Simulation summary

With HSE06, we obtain for a (010)-oriented surface of Al₄PAsSb₂ (space group Cm) (6.2 Å thick) a surface energy per unit area of 0.74 J m-2.
Calculations on cadmium replacing gold (Cd_Au) (site 2 of 5) in TiAu₉ (space group C2/m) (1-in-27 replacement) with GAM yield a density of states within about 0.4 eV of the Fermi energy of 0.449 states/eV per atom.
Calculations on the (110) surface of HgZnTe2 (space group I-42d) (11.1 Å film) with HSE06 yield a calculated smallest direct gap of 1.690 eV.
Calculations on a neutral boron interstitial defect (Bᵢ) in Ag₄Al₃ (space group P1) (supercell of 28 atoms) with SCAN+rVV10 yield a density of states within about 0.4 eV of the Fermi energy of 0.274 states/eV per atom.
Calculations on a neutral hafnium interstitial (Hfᵢ) in SrHfO₃ (strontium hafnium oxide) (space group R3̄) (relative to the pure elements, supercell of 30 atoms) with r²SCAN-L yield an E_form of 4.10 eV.
Calculations on open-framework elemental silicon (Si24) with HSE06 yield a calculated widest gap in the density of states around E_F of 1.143 eV and a calculated energy of the lowest unoccupied state relative to the highest occupied state of 1.143 eV. In the lab, it shows a band gap of 1.3 eV (open-framework Si24, quasidirect).
With r²SCAN, we obtain for a neutral zirconium-on-titanium antisite (Zr_Ti) in ZrTi₂PdO (space group I4/mcm) (supercell of 30 atoms) a density of states within about 0.4 eV of the Fermi energy of 0.748 states/eV per atom.
With PBEsol, we obtain for a (101̄0)-oriented surface of ZrNiAuAl (space group P3̄m1) (3.7 Å thick) a density of states within about 0.2 eV of the Fermi energy of 0.824 states/eV per atom.
With HISS, we obtain for barium replacing titanium (Ba_Ti) (6-fold site) in Ti₃C₂Si (space group P6₃/mmc) (1-in-24 replacement) a density of states within about 0.4 eV of the Fermi energy of 0.251 states/eV per atom.
Calculations on manganese replacing iridium (Mn_Ir) in Mg₄IrPtSn₂ (space group P6̄m2) (1-in-4 replacement) with r²SCAN (remark: doubtful) yield a M_tot per cell of 2.819 μB.
With HSE06, we obtain for a neutral cobalt-on-gallium antisite (Co_Ga) in L21 HfCo₂Ga (relative to the pure elements, supercell of 32 atoms) (remark: doubtful: it includes the strain energy of another functional's geometry) an E_form of 0.06 eV.
Calculations on Zr substituting for Sr in SrNiSn3 (space group I4mm) (1 in 5) with vdW-DF3-opt2 yield a density of states within about 0.4 eV of the Fermi energy of 0.433 states/eV per atom.
With r²SCAN, we obtain for a neutral ruthenium-on-hafnium antisite (Ru_Hf) (13-fold site) in Hf₆RuIn₂ (space group P6̄2m) (supercell of 27 atoms) a density of states within about 0.4 eV of the Fermi energy of 0.839 states/eV per atom.
Calculations on Zr₂CoRh₂Ni₃ (space group F222) with PBEsol yield a volume of 13.4 Å³/atom.
With LDA, we obtain for TaPt (space group P4/nmm) (remark: doubtful: it includes the strain energy of another functional's geometry) a ΔH_f of -0.61 eV per atom.
With r²SCAN, we obtain for Hf substituting for Nb in Nb3Rh (space group Pm-3n) (1 in 24) a ΔE_sub of -0.18 eV.
With HSE06, we obtain for Hg2Mg2SSe3 (space group Cm) a lattice parameter a of 7.372 Å, a cell length b of 4.255 Å, a unit-cell parameter c of 13.78 Å, a mass density of 5.523 g/cm3, a mean NN distance of 2.566 Å and an average distance from Hg to its 4 nearest neighbors of 2.632 Å.
Calculations on a neutral As vacancy (site 3 of 6) in InAl2As3 (space group P3m1) (36-atom cell, from the pure elements) with PBEsol (remark: doubtful) yield an E_form of 3.84 eV.
With PBEsol, we obtain for Cu₂Ga₄P₂SeS₃ (space group C2) an effective mass of electrons of 0.10 m0.
Calculations on a neutral hydrogen interstitial defect (Hᵢ) in CuAlF₆ (space group R3̄) (relative to the pure elements, supercell of 32 atoms) with r²SCAN+D3(BJ) (remark: doubtful: it includes the strain energy of another functional's geometry) yield an E_form of -1.63 eV.
Calculations on lanthanum replacing niobium (La_Nb) in ferroelectric lithium metaniobate (space group R3c) (1-in-8 replacement) with PBEsol yield a M_tot per cell of 2 μB and a largest on-site spin moment of 0.467 μB.
With r²SCAN, we obtain for cadmium replacing indium (Cd_In) (12-fold site) in YAgIn₅ (space group P4/mmm) (1-in-20 replacement) a density of states within about 0.4 eV of the Fermi energy of 0.386 states/eV per atom.
Calculations on the (110) surface of GaTaO4 (space group I41md) (11.6 Å film) with HLE16 yield an ionization energy of 9.64 eV.
Calculations on Ti₆FeCo (space group C2/m) with optPBE-vdW yield a calculated band gap of 0.00 eV.